Computed values

formula & symmetry & system & theory & remark & result \\
\hline
Ba2S & P4/nmm, #129 & - & r²SCAN+rVV10 & - & 5p-projected electron count per Ba site in the occupied bands 6.0; barium 5p band centre (filled states only, Fermi level at zero) -14.53 eV; 3p-projected electron count per S site in the occupied bands 5.5; sulfur 3p band centre (filled states only, Fermi level at zero) -3.71 eV \\
FeNi5Zn4 & P4/mmm & - & r2SCAN meta-GGA & - & site-resolved magnetic moment (Fe) 3.14 μ_B \\
Cs2HgMnCl6 & Fm-3m, #225 & - & r²SCAN+U+rVV10 & - & CBM effective mass 0.32 m_0 \\
Sc4GaC2As & P-6m2, #187 & - & r2SCAN meta-GGA & - & formation energy per atom -0.80 eV atom⁻¹ \\
KMn(CO3)F & P-6c2 & - & r²SCAN+U & - & bulk modulus B_0 52 GPa \\
BaIn2Sn2 & I4/mmm, #139 & - & r2SCAN meta-GGA & - & mean Bader atomic volume of barium 31.5 Å3; mean Bader atomic volume of indium 28.9 Å3; mean Bader atomic volume of tin 35.5 Å3 \\
CaPd5Ga7 & Imm2, #44 & - & r2SCAN meta-GGA & - & minimum Ga–Ga interatomic distance 2.48 angstrom; minimum palladium–gallium bond distance d_min 2.50 angstrom; minimum calcium–gallium bond distance d_min 2.96 angstrom \\
La2Pd4Ge3Sb & P-4m2, #115 & - & r2SCAN meta-GGA & - & absorption cross section per particle volume (C_abs/V) for a small sphere immersed in water, 400 to 700 nm 23 μm²/μm³; absorption cross section per particle volume (C_abs/V) for a small sphere immersed in water, 700 to 1350 nm 7.2 μm²/μm³ \\
K4H3Br & P-3m1, #164 & - & r²SCAN+rVV10 shifted to the HSE06 gap & - & refractive index n (λ → ∞) 1.61; high-frequency relative permittivity 2.59; index of refraction at 589 nm 1.65; birefringence in the long-wavelength limit 0.005; double refraction for 589 nm light 0.008; V_d 22 \\
olivine-type LiMgAsO4 & - & - & HSE06 hybrid DFT & - & theoretical minimum vertical gap between the valence and conduction bands 5.79 eV; theoretical E_g^SOC 5.79 eV \\
La3AgAl & C2/m, #12 & - & r2SCAN meta-GGA & - & g(E_F) 0.88 per eV per atom \\
RbNa2ScCl6 & C2, #5 & - & r²SCAN+rVV10 & - & Sc NQCC (absolute value) 0.548 MHz; highest NQR transition frequency for Sc 0.117 MHz \\
Ca4Pd3Ag2 & C2/m, #12 & - & r2SCAN meta-GGA & - & maximum ρλ over the transport axes 22.0 ×10⁻¹⁶ Ω m² \\
Li7NpS6 & R3 & - & r2SCAN meta-GGA & - & site-resolved magnetic moment (Np) 2.34 μ_B \\
VPt12Al3 & P4/mmm, #123 & - & r2SCAN meta-GGA & - & bulk modulus B_0 250 GPa \\
Y3MnCo3 & C2/m, #12 & - & r2SCAN meta-GGA & - & average partial charge on yttrium by Bader partitioning 1.49 e; average partial charge on manganese by Bader partitioning -0.12 e; average partial charge on cobalt by Bader partitioning -1.45 e \\
Ba2Zn4SnGe3 & P-4m2, #115 & - & r2SCAN meta-GGA & metallic, and in good metals electrons carry most of the heat & B/G ratio 1.66; longitudinal sound velocity 4.05 km s⁻¹; transverse sound velocity 2.34 km s⁻¹; average speed of sound 2.60 km s⁻¹; Debye temperature θ_D 274 K; κ_min 0.61 W m⁻¹ K⁻¹ \\
Cr4SnGeN2 & P-6m2 & - & r2SCAN meta-GGA & - & average partial charge on chromium by Bader partitioning 1.12 e; average partial charge on tin by Bader partitioning -0.51 e; average partial charge on germanium by Bader partitioning -0.73 e; average partial charge on nitrogen by Bader partitioning -1.62 e \\
Mg2AgSn & P4/mmm, #123 & - & r2SCAN meta-GGA & - & mean Bader atomic volume of magnesium 7.0 Å3; mean Bader atomic volume of silver 32.7 Å3; mean Bader atomic volume of tin 36.8 Å3 \\
AgInSnSe4 & I-4, #82 & - & r²SCAN+rVV10 & - & bulk modulus B_0 33 GPa \\
Tb6Co2Ga & Immm & - & r2SCAN meta-GGA & - & elastic constant C44 28.4 GPa; elastic constant C55 24.4 GPa; elastic constant C66 28.5 GPa \\
ZnInGa & F-43m & - & r2SCAN meta-GGA & - & spectral reflectance R(λ) at 450 nm 83 %; spectral reflectance R(λ) at 550 nm 86 %; spectral reflectance R(λ) at 633 nm 87 %; spectral reflectance R(λ) at 650 nm 87 % \\
YVB4 & Pbam, #55 & - & r2SCAN meta-GGA & - & average partial charge on yttrium by Bader partitioning 1.73 e; average partial charge on vanadium by Bader partitioning 1.13 e; average partial charge on boron by Bader partitioning -0.72 e \\
CsGaH3 & P-1, #2 & - & r²SCAN + spin-orbit coupling & - & spin-orbit-induced spin splitting in the valence band 0.00 meV; spin-splitting parameter α of the valence band 0.00 eV Å; spin splitting Δ_CB 0.00 meV; k-linear conduction-band spin-splitting coefficient 0.00 eV Å \\
Sc3TeS & P2_1/m, #11 & - & r2SCAN meta-GGA & - & elastic constant C46 -1.0 GPa \\
Ru2Al9 & P2_1/c, #14 & - & r2SCAN meta-GGA & - & real dielectric function ε_1(633 nm) 6.9; dielectric loss factor ε″ at 633 nm wavelength 21 \\
LiAlPo2 & I-42d, #122 & - & r²SCAN+rVV10 & - & average partial charge on lithium by Bader partitioning 0.87 e; average partial charge on aluminum by Bader partitioning 1.81 e; average partial charge on polonium by Bader partitioning -1.34 e \\
EuCuTeO6 & P-31c, #163 & 151Eu Mössbauer spectrum & r2SCAN meta-GGA & - & isomeric shift of Eu referred to EuF3 0.8 mm/s \\
He2CaZrF6 & Fm-3m, #225 & - & r2SCAN meta-GGA & - & energy separation between the two highest valence bands 0.00 eV \\
V6F13 & P-1 & - & r²SCAN+U & - & width of the fully spin-polarized energy window below the VBM 0.24 eV; fully spin-polarised energy range at the bottom of the conduction band 2.85 eV \\
ZnTiAs2O6 & Pm, #6 & - & r2SCAN meta-GGA & - & Ti NQCC (absolute value) 33.7 MHz; highest NQR transition frequency for Ti 6.99 MHz \\
Zr3Ti4As4 & Immm, #71 & - & r2SCAN meta-GGA & - & formation energy per atom -1.01 eV atom⁻¹ \\